NdCuSi (P6_3/mmc, no. 194)
functional: PBEsol+SOC
electronic DOS in a window of about ±0.2 eV centered on the Fermi energy: 2.535 states/eV per atom
maximum local spin moment: 2.941 μ_B
maximum absolute m_orb over all atomic sites: 2.421 μ_B

TaWMo4Al2 (R-3m, no. 166), neutral Al_Mo (8-fold site), 32-atom cell, chemical potentials of the pure elements
functional: r²SCAN+SOC
remark: doubtful
E_f: -0.70 eV